DFT results

Formula, Space group, Case, Method, Result
Hf2LaO7Sc, "C2, #5", uniaxial [010] strain of +1.6%, DFT (PBEsol), lattice parameter a 6.864 Å; lattice constant b 9.292 Å; c 5.452 Å; density ρ 6.298 g cm⁻³; ⟨dNN⟩ 2.007 Å; shortest O nearest-neighbour distance 1.954 Å
Ge3Si3Sn2, "Cm, #8", uniaxial [100] strain of -0.5%, PET-MAD-S 1.6 (machine-learned potential), V/N 24.5 Å³/atom